At the GGA-PBEsol level, a Ca(Sn) center in SnS2 in I41/amd, #141 (1/8 substitution) shows a substitution energy E_sub of -0.40 eV. At the HSE level, a Hg(Ga) center (3-fold site) in Ga6Sr in P4/mmm, #123 (1/24 substitution) shows a substitution energy E_sub of 0.17 eV. At the PET-OMat-S (machine-learned potential) level, a Pb(In) center in In3RhLa3Si2 in P31m, #157 (1/9 substitution) shows a substitution energy E_sub of 0.45 eV. According to PET-OMat-S (machine-learned potential), a Ni(Ag) center in ZnAg6Ca2 in P-3m1, #164 (1/18 substitution) has a substitution energy E_sub of 0.41 eV. According to PET-OMat-S (machine-learned potential), a Pb(In) center in In2ZnZr3 in P4/mmm, #123 (1/18 substitution) has a substitution energy E_sub of 0.45 eV. According to HSE, a Bi(S) center in β-CuCNS in P63mc, #186 (1/8 substitution) (remark: doubtful: it includes the strain energy of another functional's geometry) has a substitution energy E_sub of 2.52 eV. At the HSE level, Se substituting for S in MgHgZn2S4 in I-42m (1 in 16) shows a substitution energy E_sub of 0.20 eV. According to mBEEF, a Zr(La) center (site 1 of 2) in La5CaS8 in I-4, #82 (1/10 substitution) (remark: doubtful: it includes the strain energy of another functional's geometry) has a substitution energy E_sub of 2.30 eV.